Computed values

- interface of SiGe (Ge fraction 0.65625) with germanium (substrate: Si0.25Ge0.75(110)): HSE06 + SOC conduction band discontinuity ΔEc (positive if higher in the second layer) 0.0140 eV, valence band discontinuity ΔEv (positive if higher in the first layer) -0.323 eV, calculated band gap Eg of the first layer 0.955 eV, calculated band gap Eg of the second layer 0.646 eV
- interface of SrZr0.25Hf0.75O3 with potassium niobate (substrate: KNbO3(001)): a dielectric-dependent hybrid + SOC (remark: this method failed a lab check: barrier for electrons) conduction band discontinuity ΔEc (positive if higher in the second layer) -2.88 eV